formula & symmetry & theory & result \\
\hline
thallium protactinium neptunium oxide (Tl2PaNpO6) & I4/mmm, tetragonal & r²SCAN & net magnetic moment μ 0.20 μB/atom \\
Ni3SnSe2S2 & C2, monoclinic & r²SCAN & elastic stiffness constant C11 81.9 GPa; elastic stiffness constant C12 45.8 GPa; elastic stiffness constant C13 40.5 GPa; elastic stiffness constant C22 79.9 GPa; elastic stiffness constant C23 53.5 GPa; elastic stiffness constant C33 97.3 GPa \\